First-principles data

B1 PbS, (110) surface, 18.8 Å thick by DFT (PBEsol) -> surface energy 0.48 J/m2
ordered Hf₀.₅Zr₀.₅SiO₄ (space group I4̄m2, No. 119), Bi incorporated on the Si sublattice (site 1 of 2), 1-in-6 replacement by DFT (PBE) -> lattice constant a 6.688 Å, lattice constant c 6.191 Å, mean distance from the doped site to its 4 nearest neighbours 2.090 Å, change in volume per atom 4.089 %